BeGeN2 (space group I-42d) by MACE-MPA-0 (machine-learned potential) → V/N 9.5 Å³ per atom
orthorhombic intermetallic Cr<sub>5</sub>Pb (space group Cmmm) by r2SCAN → V/N 13.1 Å³ per atom